First-principles data

rev-vdW-DF2 run on Ni(CH3CH(CH2)NCHCHNCH(CH3)CH3)(iPr-dad) adsorbed on Ni-terminated δ-Ni2Si(100) (axes b < a < c), iPr-dad: 1,4-diisopropyl-1,4-diazabutadiene finished: longest intra-adsorbate C-N bond length = 1.50 angstrom, longest intra-adsorbate Ni-N bond length = 1.94 angstrom